Computed values

compound  theory  energy gain on self-trapping of an excess electron [eV]  self-trapped electron level depth [eV]
calcite (calcium carbonate)  r2SCAN meta-GGA  1.94  4.71